Simulation summary

r2SCAN+rVV10 predicts that an orthorhombic InSnBi(101) slab (No. 62) has a vacuum work function of 4.06 eV.
r2SCAN meta-GGA gives the (130) surface of Y2CoSn6 (Cmmm) (no spin) a vacuum work function of 4.33 eV.
DFT (PBEsol) predicts that an orthorhombic CaNbO3(001) slab has a vacuum work function of 2.71 eV.
r2SCAN+rVV10 predicts that a tetragonal ScAsTe(001) slab (No. 129) has a vacuum work function of 5.87 eV.
r2SCAN meta-GGA gives an orthorhombic SrAu2As4(117) slab (No. 70) a vacuum work function of 4.15 eV.
r2SCAN meta-GGA gives a monoclinic Ni5B2(201) slab (No. 15) (non-spin-polarized) a vacuum work function of 5.01 eV.
r2SCAN meta-GGA predicts that the (211) surface of MgCuZn (Imma) has a vacuum work function of 4.14 eV.
r2SCAN meta-GGA gives an orthorhombic La2Pd4Ga3(131) slab (No. 64) a vacuum work function of 3.73 eV.
r2SCAN meta-GGA predicts that a hexagonal LaPt5(21-30) slab (No. 191) has a vacuum work function of 4.09 eV.
r2SCAN meta-GGA predicts that the (331) surface of Zr (Fm-3m) has a vacuum work function of 3.50 eV. As measured, Zr (P63/mmc) has a work function of 4.1 eV (thermionic emission).
r2SCAN meta-GGA predicts that the (0001) surface of Fe4CoAl2 (R-3m) has a vacuum work function of 4.34 eV.
r2SCAN meta-GGA predicts that the (110) surface of Fe4CoSi (P4/mmm) has a vacuum work function of 4.80 eV.
r2SCAN meta-GGA gives a cubic neodymium hexaboride(111) slab (No. 221) a vacuum work function of 4.05 eV. In experiments on NdB6 (Pm-3m), the work function is 3.3 eV.
r2SCAN+rVV10 predicts that a tetragonal Zr3Si(101) slab (No. 86) has a vacuum work function of 3.60 eV.
r2SCAN meta-GGA predicts that a tetragonal Hf5N4(001) slab (No. 87) has a vacuum work function of 2.70 eV.
r2SCAN+rVV10 predicts that an orthorhombic LuRhGe(210) slab (No. 62) has a vacuum work function of 4.15 eV.